Simulation summary

When the (10-11) KZn4Sb3O12 surface (R3, no. 146) is calculated with r2SCAN meta-GGA, the surface energy γ is 1.1 J m⁻².